According to AM05, TiVO$_{4}$ [I4$_{1}$md, tetragonal] (ε = +2% along [100], all other strain components zero) has a density of states within about 0.4 eV of the Fermi energy of 0.333 states/eV per atom, a spin polarisation near the Fermi level of 81.53 % and a maximum local spin moment of 1.040 μB.
At the PBEsol level, Nb$_{2}$WVO$_{8}$ [Cmmm, orthorhombic] (remark: not the ground state) shows a density of states within about 0.4 eV of the Fermi energy of 0.509 states/eV per atom and a spin polarisation near the Fermi level of 13.73 %.
At the r²SCAN level, Pt3Rh2CuAl6 [Cmmm] shows a density of states within about 0.4 eV of the Fermi energy of 0.287 states/eV per atom.
According to r²SCAN, Sc4Ru3Pd [I4/mmm] has a density of states within about 0.4 eV of the Fermi energy of 0.534 states/eV per atom.
According to vdW-DF, Hf2Ti2Cr3N7 [R3m] has a density of states within about 0.4 eV of the Fermi energy of 0.308 states/eV per atom, a spin polarisation near the Fermi level of -32.76 % and a maximum local spin moment of 2.229 μB.
According to TM, ReNi$_{5}$Al [P4/mmm, tetragonal] (with the lattice vectors of MnNi$_{5}$Al) has a density of states within about 0.4 eV of the Fermi energy of 0.881 states/eV per atom.
According to MS-PBEl, Re$_{4}$Fe$_{7}$RhSi$_{4}$ [P$\bar{4}$3m, cubic] has a density of states within about 0.4 eV of the Fermi energy of 0.648 states/eV per atom, a spin polarisation near the Fermi level of 47.66 % and a maximum local spin moment of 1.472 μB.
According to optB88-vdW, Hf$_{2}$ZrNbS$_{8}$ [P3m1, trigonal] (ε_[1$\bar{1}$00] = +0.8%, uniaxial) has a density of states within about 0.4 eV of the Fermi energy of 0.238 states/eV per atom.
According to HSE12s, GdScCu$_{4}$ [P2$_{1}$/m, monoclinic] has a density of states within about 0.4 eV of the Fermi energy of 0.543 states/eV per atom, a spin polarisation near the Fermi level of 4.60 % and a maximum local spin moment of 7.215 μB.
According to LDA, Mn$_{6}$S$_{3}$SeTe$_{2}$ [Cm, monoclinic] has a density of states within about 0.4 eV of the Fermi energy of 0.781 states/eV per atom, a spin polarisation near the Fermi level of -53.58 % and a maximum local spin moment of 4.466 μB.
At the r²SCAN level, Nb$_{7}$Rh$_{6}$ [R$\bar{3}$m, rhombohedral] shows a density of states within about 0.4 eV of the Fermi energy of 0.851 states/eV per atom.
At the MS-B86bl level, MgTi$_{2}$O$_{4}$ [Cmcm, orthorhombic] (biaxially strained by +1.5% in the (001) plane) shows a density of states within about 0.4 eV of the Fermi energy of 0.436 states/eV per atom.